First-principles data

Within HSE06, a substitutional As impurity at the O site (AsO) in monoclinic ZrO2 (O site with 4 Zr ligands, mean bond length 2.21 Å, net spin moment 1 μB when the charge is +4 and 0 μB when it is +3) (remark: it has rearranged away from the named sites; one charge is never the lowest (negative U); such values missed their lab check) is found to have an E(q = +4, R_eq of q = +3) − E(q = +4, R_eq of q = +4) of 0.85 eV, a Huang-Rhys parameter for charge state +4, from the relaxed geometry of charge state +3 of 20, an effective phonon energy at charge +4, +4/+3 configuration coordinate of 35 meV, an E(q = +3, R_eq of q = +4) − E(q = +3, R_eq of q = +3) of 0.88 eV, a Huang-Rhys parameter for charge state +3, from the relaxed geometry of charge state +4 of 20 and an effective phonon energy at charge +3, +4/+3 configuration coordinate of 36 meV.

Within r2SCAN+rVV10, the reaction O-H* + B(OiPr)3 → O-B(OiPr)2* + iPrOH (first ligand exchange) on α-cristobalite SiO2(101) with 4.9 single silanols per nm² (1.63 nm² cell) is found to have an E_HOMO (slab, vs. vacuum, before reaction) of -8.31 eV, a slab LUMO energy relative to vacuum before the reaction step of -1.59 eV and a surface-normal dipole of the simulation cell at the TS minus that of the surface before reaction (positive outwards) of 0.44 e Å.

An O atom (bonded to 2 Ga and 1 Zn; 2.45 Å from the defect) at an O vacancy holding two H (charge 0; as two H on metals; the missing O was bonded to 2 Ga and 1 Zn; nearest metals Zn at 1.7 Å, Ga at 1.9 Å, Ga at 2.1 Å, Ga at 3.1 Å and Zn at 3.3 Å) in In-Ga-Zn oxide (amorphous, 1:2:1 metal atomic ratio) was studied in r2SCAN (remark: such values missed their lab check; a learned potential made the glass), where its nuclear quadrupole coupling constant C_Q of ¹⁷O equals -4.85 MHz and its η_Q equals 0.86.

Within HSE06-D3(BJ)//r2SCAN+rVV10 with a ωB97M-V cluster correction, the etch step (*C)2(*CF)CF + HF(g) → (*C)2CF2 + *CHF (HF breaking the C-C dimer bond) on diamond(100)-(2×1), with one F on each dimer atom (1.01 nm² surface cell) (remark: not checked against measurements) is found to have an adsorption energy of the pre-reaction complex (negative if exothermic) of -0.07 eV and an energy of the product state with respect to the non-interacting reactants of 5.75 eV.

Within LAK on r2SCAN geometries, a Ga atom (with a share of the trapped electrons; neighbours O at 1.83, 1.91 and 1.97 Å; nearest metal Zn at 2.34 Å; 4.07 Å from the defect) at interstitial H (charge -1; as a hydroxyl; nearest metals Zn at 2.2 Å, Zn at 2.3 Å, Zn at 2.4 Å, Zn at 2.5 Å and Zn at 2.8 Å) in Ga-Zn-O in the amorphous phase (Ga:Zn at. ratio 1:1) (remark: such values missed their lab check; a learned potential made the glass; metals trap two of the electrons; includes a lasting rearrangement of the glass; the sign means little, as η is near 1) is found to have a NQCC C_Q for Ga-71 of -31.0 MHz and a η_Q of 0.94.

C on Si's site next to C on Si's site in 4H-SiC (P63mc) (4H polytype, charge +1, spin 1/2, on the quasi-cubic site of Si and the quasi-cubic site of Si, about C1 symmetry, nucleus: Si with 4 C at 1.86 to 1.91 Å, 1.91 Å from the atom with the most spin) was studied in r2SCAN on HSE06 geometries, where its spin-up minus spin-down electron count in the atom's Voronoi cell equals 0.010 electrons.

A C atom (in C3H9Si; bonded to 3 H and Si, and to Ti of the surface) of reacted SiMe3(OMe) (split into C3H9Si (on Si and Ti) and CH3O (on Ti)) on bare C54-phase TiSi2(001) (areal coverage of 0.64 per square nanometer) was studied in RPBE ΔSCF on r2SCAN+rVV10 geometries (remark: its lab check passed, but had no case like this; the thin slab distorts; the surface is metastable, as it has a lower form; other products may be lower), where its C 1s BE (vs. E_F, one-point calibration to experiment) equals 284.47 eV.

Within rev-vdW-DF2, AlH3(N(CH3)3)/Mo(110) precovered with Al at a density of 14.3 nm⁻² (surface cell area 1.12 nm²) (remark: this method missed its lab check on clean surfaces; an adsorbed state may be short-lived; it may split as it lands) is found to have an E_ads − E_ads(clean surface), positive if weaker of 1.84 eV.